First-principles data

| compound | symmetry | system | method | remark | result |
|---|---|---|---|---|---|
| Ge2STe | I-42d | - | hybrid DFT (HSE06) | - | calculated band gap E_g 0.00 eV |
| SiSSe | P2₁/c | - | rVV10 | - | E_f -0.55 eV/atom |
| Cd2YBiO6 | R3 | - | DFT (r2SCAN) | - | lattice constant a 5.688 Å; unit-cell edge length c 14.89 Å; crystal density 7.388 g/cm³; mean NN distance 2.145 Å |
| ZnPd₃CuHf | R3m | - | DFT (LDA) | doubtful: it includes the strain energy of another functional's geometry | E_f -0.39 eV/atom |
| AgCl₃ | R3̄m | - | BEEF-vdW | - | calculated direct band gap 0.796 eV |
| GaInPSb | Pmm2 | -1.5% uniaxial strain along [100] | DFT-PBEsol | - | strain energy per atom 1.190 meV per atom; tension-positive uniaxial stress -0.985 GPa |
| Ta₂WV₂ | R3̄m | - | hybrid DFT (HSE06) | - | D(E) averaged from about 0.2 eV below to about 0.2 eV above E_F 1.087 states/eV per atom |
| In₇N₃Sb₄ | R3 | at 4 GPa | DFT-PBEsol | without LO-TO splitting | highest-frequency Γ mode without LO–TO splitting 525 1/cm |
| Ga₄InRhY | P4/mmm | - | DFT (LDA) | - | calculated band gap E_g 0.00 eV |
| VCo2Al | Fm-3m | - | DFT-PBEsol | - | cell volume per atom 11.5 Å3/atom |
| Ag₈TiHfMg₂ | Immm | - | GAM | - | cell volume per atom 18.9 Å3/atom |
| CuAu₂ | P1̄ | - | DFT (r2SCAN) | - | cell volume per atom 15.6 Å3/atom |
| Al₃Pt₂ | I4/mmm | - | hybrid DFT (HSE06) | - | D(E) averaged from about 0.2 eV below to about 0.2 eV above E_F 0.198 states/eV per atom |
| Pb₃BaSb₂O | I4mm | - | DFT (r2SCAN) | - | calculated band gap E_g 0.32 eV |
| ZnCd₃Se₄ | I4̄2m | - | DFT (r2SCAN) | without LO-TO splitting | highest-frequency Γ mode without LO–TO splitting 202 1/cm |
| pyrite-type GeN₂ | - | +0.5% biaxial strain in the (001) plane | r²SCAN+D3(BJ) | without LO-TO splitting | highest-frequency Γ mode without LO–TO splitting 986 1/cm |
| CuPS₃ | P4₂/mnm | - | MACE-MPA-0 (machine-learned potential) | - | cell volume per atom 21.8 Å3/atom |
| Ga₄CdP₄Se | R3m | -1% uniaxial strain along [0001] | hybrid DFT (HSE06) | - | calculated band gap E_g 2.13 eV |
| MgCa₂S₃ | P3̄m1 | - | DFT-PBEsol | - | bulk elastic modulus 66 GPa |
| Cr₃TiN₄ | Pm3̄m | - | hybrid DFT (HSE06) | not the ground state; doubtful: the cell and its end members may not have kept one structure | alloy formation enthalpy from the Fm3̄m parent compounds TiN and CrN -23.21 meV per atom |
| VCsOBr₂Cl₂ | C2 | - | DFT-PBEsol | doubtful | static ε_r 7.4 |
| Sc4Bi3SbSe4 | I4mm | - | N12 | - | D(E) averaged from about 0.4 eV below to about 0.4 eV above E_F 0.461 states/eV per atom; alloy formation enthalpy from the P4/nmm parent compounds ScSbSe and ScBiSe 2.900 meV per atom |
| Ga₃ZnY₃Ge₂ | P6̄2m | - | AM05 | - | E_f -0.68 eV/atom |
| CaRb₂Cl₂I₂ | I4/mmm | - | DFT-PBEsol | - | static ε_r 8.2 |